First-principles data

According to r2SCAN meta-GGA, S replacing Si at the (211) twin in C11b-structured MoSi2 (substituting for Si 3.4 Å from the boundary plane, one solute atom per 0.85 nm²) (remark: not checked against measurements) has a segregation energy from substitutional solution in the MoSi2 bulk (negative when the solute is bound) of -0.18 eV.